[rev-vdW-DF2] the reaction Al(CH3)2I* → Al(CH3)I* + CH3* on Al-terminated γ-TiAl(110) (remark: this method missed its lab check; a reactant or product has no intact minimum): energy of the transition state relative to the gas-phase reactant = -1.38 eV
[RPBE//rev-vdW-DF2] reaction Ru(acac)2(CO)2* → Ru(CH3C(O)CHC(CH2)O)(acac)(CO)2* + H* on Ru(0001) precovered with 13.2 Al per nm², 1.59 nm² cell, acac: acetylacetonate (remark: the surface itself rearranges; the search may have missed a lower arrangement of the layer): energy of the transition state relative to the gas-phase reactant = 1.35 eV
[optB88-vdW//rev-vdW-DF2] the reaction CO2* → CO* + O* on Si-terminated NbSi2(10-12) (remark: the same calculation in rev-vdW-DF2 missed its lab check): energy of the transition state relative to the gas-phase reactant = -0.46 eV
[optB88-vdW//rev-vdW-DF2] reaction Ni(CO)4* → Ni(CO)3* + CO* on Al/Ni-terminated NiAl(110) precovered with 3.2 CH3 per nm², surface cell area 0.94 nm² (remark: the same calculation in rev-vdW-DF2 missed its lab check on clean surfaces' barriers): energy of the transition state relative to the gas-phase reactant = -1.74 eV